## InGaZnO₄ with an amorphous structure, H atom (neighbours Zn at 1.78 Å (which has 4 O), Ga at 1.80 Å (4 O), In at 2.08 Å (5 O); nearest O at 2.41 and 2.43 Å) at interstitial H (charge -1; as H on metal; nearest metals Zn at 1.8 Å, Ga at 1.8 Å, In at 2.1 Å, In at 2.7 Å and Zn at 3.1 Å)
HSE06 on r2SCAN geometries results
remark: such values missed their lab check, which had only other elements; a learned potential made the glass; usually not the lowest form at this charge
quadrupole coupling C_Q of ²H: 0.049 MHz
field-gradient asymmetry η: 0.72